Simulation summary

gas-phase dissociation Sb(NMe2)2 → Sb(NMe2) + NMe2; ωB97M-V//ωB97X-D3(BJ) (remark: not checked against measurements; a ground state's spin is unsure); 0 K bond dissociation energy: 2.07 eV
gas-phase dissociation HfCl2(NMe2) → HfCl2 + NMe2; B2GP-PLYP-D3(BJ)//ωB97X-D3(BJ) (remark: not checked against measurements; spin-contaminated); 0 K bond dissociation energy: 4.21 eV
vapor-phase GeCl(OH)2 splitting into neutral GeCl(OH) and OH fragments; PBE0-D3(BJ)//ωB97X-D3(BJ) (remark: not checked against measurements); 0 K bond dissociation energy: 2.09 eV
the gas-phase dissociation Mo(NtBu)2(NMe2)2 → Mo(NtBu)(NMe2)2 + NtBu; r²SCAN-D4//ωB97X-D3(BJ) (remark: not checked against measurements; a ground state's spin is unsure); 0 K bond dissociation energy: 4.96 eV
the gas-phase dissociation tBuOH → (CH3)2COH + CH3, parent molecule: tert-butanol; PBE0-D3(BJ)//ωB97X-D3(BJ) (remark: not checked against measurements); 0 K bond dissociation energy: 3.42 eV
gas-phase dissociation Hf(NMe2)3(NEtMe) → Hf(NMe2)2(NEtMe) + NMe2; B2GP-PLYP-D3(BJ)//ωB97X-D3(BJ) (remark: not checked against measurements); 0 K bond dissociation energy: 4.22 eV
the gas-phase dissociation HF → F + H; CCSD(T)//ωB97X-D3(BJ) (remark: not checked against measurements); 0 K bond dissociation energy: 5.80 eV
gas-phase dissociation 1-C6H12 → CH3CH2CHCH2CHCH2 + H, parent molecule: 1-hexene; ωB97M-V//ωB97X-D3(BJ) (remark: not checked against measurements); 0 K bond dissociation energy: 4.20 eV
gas-phase dissociation AlCl2(NEtMe) → AlCl2 + NEtMe; r²SCAN-D4//ωB97X-D3(BJ) (remark: not checked against measurements); 0 K bond dissociation energy: 3.65 eV
gas-phase dissociation tBuBr → CH3CBr(CH2)CH3 + H, parent molecule: tert-butyl bromide; ωB97M-V//ωB97X-D3(BJ) (remark: not checked against measurements); 0 K bond dissociation energy: 4.23 eV
gas-phase dissociation nBuOH → CH2CH2OH + C2H5, parent molecule: 1-butanol; CCSD(T)//ωB97X-D3(BJ) (remark: not checked against measurements); 0 K bond dissociation energy: 3.75 eV
vapor-phase Pt(CO)3(PH3) splitting into neutral Pt(CO)2(PH3) and CO fragments; ωB97M-V//ωB97X-D3(BJ) (remark: not checked against measurements); 0 K bond dissociation energy: 0.67 eV
reaction B(PH3)(g) → B(g) + PH3(g); ωB97M-V//ωB97X-D3(BJ) (remark: not checked against measurements; a ground state's spin is unsure); 0 K bond dissociation energy: 0.38 eV
gas-phase dissociation ScEtCl2 → ScCl2 + C2H5; ωB97M-V//ωB97X-D3(BJ) (remark: not checked against measurements; unsure, as CCSD(T) disagrees); 0 K bond dissociation energy: 2.85 eV
the gas-phase dissociation SnF2(NH2)2 → SnF2(NH2) + NH2; ωB97M-V//ωB97X-D3(BJ) (remark: not checked against measurements); 0 K bond dissociation energy: 3.09 eV
the gas-phase dissociation TiCp(OMe)3 → Ti(OMe)3 + Cp; PBE0-D3(BJ)//ωB97X-D3(BJ) (remark: not checked against measurements); 0 K bond dissociation energy: 2.89 eV